Task: estimate the PBEsol on HSE06 geometries result for the Si self-interstitial (Si<sub>i</sub>) in 3C-carborundum in F-43m (3C phase, defect charge +2, total spin 1, near-C3v symmetry) (remark: such values missed their lab check; the ground state is unsure; the cell is far too small for this state; not corrected for spin contamination; values under 150 MHz may be the supercell's).
Answer: electron spin dipole-dipole part of the fine-structure parameter D 3 MHz and magnitude of the spin-spin contribution to the fine-structure parameter E 0.00 MHz

Task: estimate the r2SCAN on HSE06 geometries result for the complex formed by a substitutional Be atom and a substitutional Be atom (Be<sub>C</sub>–Be<sub>C</sub>) in diamond (carbon) (0 charge state, spin-1, near-C_3v symmetry) (remark: such values missed their lab check; not corrected for spin contamination).
Answer: electron spin dipole-dipole part of the fine-structure parameter D 1423 MHz and magnitude of the spin-spin contribution to the fine-structure parameter E 0.00 MHz

Q: What does DD-PBE0 on HSE06 geometries give for the complex formed by a C-for-O substitution and a Ga-for-Al substitution (C<sub>O</sub>–Ga<sub>Al</sub>) in sapphire (aluminium oxide) (net charge 0, spin quantum number 1, approx. C1 local symmetry) (remark: such values missed their lab check; not corrected for spin contamination; values under 150 MHz may be the supercell's)?
A: The electron spin dipole-dipole part of the fine-structure parameter D is 21545 MHz and the magnitude of the spin-spin contribution to the fine-structure parameter E is 147 MHz.

Task: estimate the DD-PBE0 on HSE06 geometries result for the complex formed by a Si-for-Ga substitution and the Ga vacancy (Si<sub>Ga</sub>–V<sub>Ga</sub>) in zinc blende gallium monophosphide in F-43m (charge state +1, total spin 3/2, point group approx. Cs) (remark: such values missed their lab check; the ground state is unsure; not corrected for spin contamination; values under 150 MHz may be the supercell's).
Answer: electron spin dipole-dipole part of the fine-structure parameter D 277 MHz and magnitude of the spin-spin contribution to the fine-structure parameter E 8 MHz

Task: estimate the HSE06 result for the complex formed by a N-for-O substitution and an Y-for-Zr substitution (N<sub>O</sub>–Y<sub>Zr</sub>) in zirconium(IV) silicate in I4<sub>1</sub>/amd (q = 0, S = 1, approx. Cs point group) (remark: such values missed their lab check; not corrected for spin contamination; values under 150 MHz may be the supercell's).
Answer: electron spin dipole-dipole part of the fine-structure parameter D 45673 MHz and magnitude of the spin-spin contribution to the fine-structure parameter E 37 MHz